r²SCAN run on SnCo₂Cu₂S₅ in C2, #5 finished: mean atomic volume = 19 Å^3/atom
r²SCAN run on PtLi₂Sb in P4/nmm, #129 finished: mean atomic volume = 16 Å^3/atom